Calculated properties

r²SCAN+rVV10 predicts that Bi17Te2 in R-3m has a states at Fermi level of 0.24 per eV per atom.
r2SCAN meta-GGA gives cubic Sc₃GeB in Pm3̄m a states at Fermi level of 0.216 per eV per atom.